Calculated properties

crystal	symmetry	system	method	remark	formation energy with Fermi level in mid gap [eV]	most stable charge with Fermi level in mid gap [e]	formation energy with Fermi level at valence band top (charge +1) [eV]	formation energy with Fermi level at valence band top (charge 0) [eV]	formation energy with Fermi level at valence band top (charge -1) [eV]
InAl7N8	Cm	lead on the indium site, chemically ordered alloy, elemental reservoirs (Δμ_i = 0 for all species)	HSE06	not checked against measurements	2.41	1	0.13	3.64	7.32